{"formula": "amorphous SiO2 with 4.1 Si-CH3 groups/nm²", "case": "C atom (bonded to H, C and N; one of 2 alike) of intact adsorbed 1,3-dimethylimidazol-2-ylidene, surface coverage 0.69 nm⁻²", "xc": "r2SCAN ΔSCF on r2SCAN+rVV10 geometries", "remark": "its lab check passed, but had no case like this; one small patch, and a learned potential made the glass", "C 1s BE (vs. E_vac of the adsorbate-free surface, one-point calibration to experiment) [eV]": 291.39}